DFT results

1. Ag$_8$AlSn$_2$ in P$\bar{1}$: r2SCAN elastic constant (C44) 21.7 GPa, elastic constant (C55) 27.4 GPa, elastic constant (C66) 21.0 GPa, elastic constant (C14) 0.6 GPa, elastic constant (C15) 11.5 GPa, elastic constant (C16) -9.5 GPa